DFT results

* gaseous SCl3, name: sulfur trichloride: r²SCAN-D4//ωB97X-D3(BJ) (remark: this method's mean absolute error is over its lab check's limit) adiabatic electron affinity (AEA) 3.69 eV
* gaseous Cu(OAc)2, name: bis(acetato)copper: B2GP-PLYP-D3(BJ)//ωB97X-D3(BJ) (remark: not checked against measurements; the double hybrid and the other functionals disagree) AEA with rearrangement upon electron attachment 3.15 eV, vertical detachment energy of the isomerized anion 4.67 eV
* gaseous AlH2(NiPr2), name: (diisopropylamido)dihydridoaluminium: PBE0-D3(BJ)//ωB97X-D3(BJ) (remark: not checked against measurements; the ion is at best metastable) adiabatic electron affinity (AEA) 0.08 eV, vertical detachment energy of the anion 0.73 eV
* gaseous AlBr2(py), name: dibromo(pyridine)aluminium: ωB97M-V//ωB97X-D3(BJ) (remark: not checked against measurements; a ground state's spin is unsure) adiabatic electron affinity EA_ad (anion fragments into a weakly bound complex) 1.70 eV
* gaseous SiMeF2, name: difluoro(methyl)silicon: ωB97M-V//ωB97X-D3(BJ) adiabatic electron affinity (AEA) 1.71 eV
* gaseous SiF2BrI, name: bromodifluoroiodosilane: B2GP-PLYP-D3(BJ)//ωB97X-D3(BJ) (remark: not checked against measurements) adiabatic electron affinity (AEA) 1.10 eV, vertical detachment energy of the anion 2.73 eV
* gaseous S2Cl2, name: disulfur dichloride: PBE0-D3(BJ)//ωB97X-D3(BJ) (remark: this method's mean absolute error is over its lab check's limit) adiabatic electron affinity (AEA) 2.11 eV
* gaseous Li(allyl), name: (allyl)lithium: ωB97M-V//ωB97X-D3(BJ) (remark: not checked against measurements; more diffuse functions might bind the anion more) adiabatic electron affinity (AEA) 0.05 eV, vertical detachment energy of the anion 0.06 eV
* gaseous (CH3)2NCH2CHCH3: ωB97M-V//ωB97X-D3(BJ) (remark: not checked against measurements) adiabatic electron affinity (AEA) 0.07 eV
* gaseous BCl2(OEt), name: dichloro(ethoxy)borane: ωB97M-V//ωB97X-D3(BJ) (remark: not checked against measurements; the ion is at best metastable; a dipole-bound anion wouldn't show in this basis) adiabatic electron affinity (AEA) -0.40 eV
* gaseous ReI5, name: rhenium pentaiodide: B2GP-PLYP-D3(BJ)//ωB97X-D3(BJ) (remark: not checked against measurements) adiabatic electron affinity (AEA) 3.46 eV
* gaseous CF3, name: trifluoromethyl radical: PBE0-D3(BJ)//ωB97X-D3(BJ) (remark: this method's mean absolute error is over its lab check's limit) adiabatic electron affinity (AEA) 1.50 eV
* gaseous TaH2F, name: fluorodihydridotantalum: CCSD(T)//ωB97X-D3(BJ) (remark: not checked against measurements; a ground state's spin is unsure) adiabatic electron affinity (AEA) 0.68 eV, vertical detachment energy of the anion 1.03 eV
* gaseous SiMeCl, name: chloro(methyl)silicon: CCSD(T)//ωB97X-D3(BJ) adiabatic electron affinity (AEA) 0.83 eV
* gaseous Zn(NHtBu)2, name: bis(tert-butylamido)zinc: PBE0-D3(BJ)//ωB97X-D3(BJ) (remark: not checked against measurements; the ion is at best metastable) adiabatic electron affinity (AEA) -0.11 eV, vertical detachment energy of the anion 0.88 eV
* gaseous GaH(SiMe3), name: hydrido(trimethylsilyl)gallium: ωB97M-V//ωB97X-D3(BJ) (remark: not checked against measurements) adiabatic electron affinity (AEA) 1.26 eV
* gaseous IrOCl, name: chlorooxoiridium: CCSD(T)//ωB97X-D3(BJ) (remark: not checked against measurements; spin-contaminated; a ground state's spin is unsure) adiabatic electron affinity (AEA) 2.59 eV
* gaseous OiPr, name: isopropoxyl radical: B2GP-PLYP-D3(BJ)//ωB97X-D3(BJ) adiabatic electron affinity (AEA) 1.78 eV
* gaseous AlMe3(OH2), name: aquatrimethylaluminium: PBE0-D3(BJ)//ωB97X-D3(BJ) (remark: not checked against measurements; more diffuse functions might bind the anion more) adiabatic electron affinity (AEA) 0.27 eV, vertical detachment energy of the anion 0.35 eV
* gaseous AlMe(OH)2, name: dihydroxo(methyl)aluminium: B2GP-PLYP-D3(BJ)//ωB97X-D3(BJ) (remark: not checked against measurements; the ion is at best metastable) adiabatic electron affinity (AEA) -0.13 eV, vertical detachment energy of the anion 0.66 eV
* gaseous TaHCl2, name: dichlorohydridotantalum: ωB97M-V//ωB97X-D3(BJ) (remark: not checked against measurements; a ground state's spin is unsure) adiabatic electron affinity (AEA) 1.09 eV, vertical detachment energy of the anion 1.48 eV
* gaseous CHF2Cl, name: chlorodifluoromethane: r²SCAN-D4//ωB97X-D3(BJ) (remark: not checked against measurements) adiabatic electron affinity EA_ad (anion fragments into a weakly bound complex) 0.60 eV
* gaseous GaCl(dmp), name: chloro(3-dimethylaminopropyl)gallium: ωB97M-V//ωB97X-D3(BJ) (remark: not checked against measurements) adiabatic electron affinity (AEA) 1.36 eV
* gaseous RhFCl2, name: dichlorofluororhodium: B2GP-PLYP-D3(BJ)//ωB97X-D3(BJ) (remark: not checked against measurements; a ground state's spin is unsure; an electronic state is unsure) adiabatic electron affinity (AEA) 3.82 eV, vertical detachment energy of the anion 4.66 eV